Calculated properties

In3 supported on trimethylsilylated α-cristobalite SiO2(101) with OSiMe3 and OH surface densities of 2.4 and 2.4 nm⁻², respectively, best structure from the search, no reaction with the substrate by r²SCAN+rVV10 (remark: this method missed its lab check; may include a change of the surface itself; an atom lies within the surface) -> binding energy per atom against free atoms (positive if bound) 1.26 eV
Sb_4/H:Si(100)-(2×1), each dimer atom singly H-capped, best structure from the search, no reaction with the substrate by GGA-PBEsol (remark: the same calculation in r2SCAN+rVV10 missed its lab check; a much lower form may have been missed; the flat form isn't level) -> binding energy per atom against free atoms (positive if bound) 2.66 eV
Sb_3 on TiN(111):F, with F in all sites of the next N layer, best structure from the search, no reaction with the substrate by GGA-PBEsol (remark: the same calculation in r2SCAN+rVV10 missed its lab check; an idealized termination) -> binding energy per atom against free atoms (positive if bound) 2.06 eV
supported Nb3 cluster on the bare (10-10) facet of ZnO in the wurtzite (B4) structure, best structure from the search, no reaction with the substrate by GGA-PBEsol (remark: the same calculation in r2SCAN+rVV10 missed its lab check; rests on an intact structure that is metastable against reacting with the surface; the program warned about an electronic state) -> binding energy per atom against free atoms (positive if bound) 5.73 eV